Computed values

Compound, Space group, System, Functional, Remark, Result
Al₂BAs₃, -, "slab cut parallel to the (010) plane, approximately 11 Å thick, indexed in the unit cell of the ordered structure", PBEsol+D3, -, calculated smallest valence-to-conduction band gap at the same k-point 0.738 eV
Sc₅In₂Al, No. 69, "Si-on-Al substitution, 1 in every 4 substituted", HSE03, -, DOS near E_F (about ±0.4 eV) 0.884 states/eV per atom
CaAu₂SiGe, No. 42, -, DFT-r2SCAN, doubtful: it includes the strain energy of another functional's geometry, ΔE_mix vs. I4/mmm CaAu₂Ge₂ and I4/mmm CaAu₂Si₂ -2.081 meV atom⁻¹
Zr₂NbSe₆, No. 12, "nanosheet, 1L", DFT (LDA), -, work function φ 5.46 eV